First-principles data

AsCsHNa in P3m1; r²SCAN+rVV10; calculated density 3.39 g cm⁻³; formation energy ΔE_cp relative to the most competing phases -5 meV per atom; E_coh 2.30 eV per atom
SnO in Pmc21, gap: HSE06, wavelength: 589, thickness: 500; r2SCAN; theoretical Kane energy E_P of the lowest direct interband transition 3.68 eV
CsAlTe₂ (cesium aluminum telluride) in I4̄2d; a calculation of effective masses (r²SCAN on HSE06's structure, without spin-orbit coupling); r2SCAN-calculated average m_h* 1.73 m0; electron effective mass for density of states calculations 1.38 m0; lightest principal electron mass 0.69 m0; heaviest principal electron mass 0.75 m0; interband spacing to the next-higher band at the electron band edge 0.29 eV; hole density-of-states effective mass 2.16 m0
NaLaO₂ (sodium lanthanum oxide) in Fd3̄m, compare: structure; BEEF-vdW; BEEF-vdW formation energy -2.672 eV per atom; BEEF-vdW ensemble standard deviation of the formation energy 0.259 eV per atom; standard deviation σ of ΔE vs. the lower-energy crystal structure in the trial report 20 meV per atom; ensemble probability of being more stable than the lower-energy structure reported in its trial 0.0 %
LiPaF6 in Fm-3m; r2SCAN; mean atomic volume 17.4 Å^3/atom
sulvanite-type Cu₃NbTe₄, temperature: 300; PBEsol; κ_L in the highest-conductivity direction (BTE, PBEsol, 300 K) 5.52 W/(m·K); lattice thermal conductivity along the least conductive direction at 300 K (BTE, PBEsol) 5.52 W/(m·K); PBEsol-BTE phonon thermal conductivity anisotropy factor (maximum/minimum) at T = 300 K 1.00; PBEsol-BTE mean phonon thermal conductivity at 300 K neglecting phonon-isotope scattering 5.62 W/(m·K); average phonon linewidth-to-frequency ratio at 300 K from the Boltzmann transport equation with PBEsol 0.9 %; phonon mean free path at 50% cumulative lattice thermal conductivity at 300 K (BTE, PBEsol) 77.6 nm
fluorite-type H₂Tb; r2SCAN; formation energy per atom -0.80 eV per atom [experiment: formation enthalpy = -50.9 kcal/mol (from dissociation pressures)]
Tl₂HfCl₆ (thallium hafnium chloride) in R3̄; r²SCAN+rVV10; theoretical electronic band gap 4.26 eV
TlPbI₃ (thallium lead iodide) in Cmcm; rev-vdW-DF2; formation energy per atom -0.64 eV per atom
BaYTe₂ (barium yttrium telluride) in P6₃/mmc; r2SCAN; hyperbolic bandwidth 0.00 eV; CIELAB chroma 20; CIE L* 41; a* (CIE 1976 L*a*b*) 1; CIELAB b* -20; plasma energy (minimum over polarisation directions) 3.20 eV
Se2Br2 in P21/c; r²SCAN+D4; theoretical electronic band gap 1.88 eV
TlScTe₂ (thallium scandium telluride) in R3̄m, temperature: 600, bands: hse06, doping: 20; Boltzmann transport with scattering in proportion to the density of states (r²SCAN's bands fitted to HSE06's, with spin-orbit coupling); S (n-type, 10²⁰ cm⁻³, 600 K, τ ∝ 1/DOS) -226 μV K⁻¹; Seebeck coefficient α at 600 K for 10²⁰ cm⁻³ hole doping with relaxation time τ ∝ 1/DOS 21 μV K⁻¹